Calculated properties

Compound & Method & Valence offset (film less substrate) [eV] & Conduction offset (film less substrate) [eV] \\
\hline
tetragonal TeO2(101)/tetragonal ZrSiO4(110) heterointerface & r²SCAN+rVV10 with HSE06 band edges & 1.44 & -0.923 \\
orthorhombic ZrO2(100)/hexagonal ZnO(10-10) heterointerface, fit 2 & r²SCAN+rVV10 with HSE06 band edges & -1.13 & 1.85 \\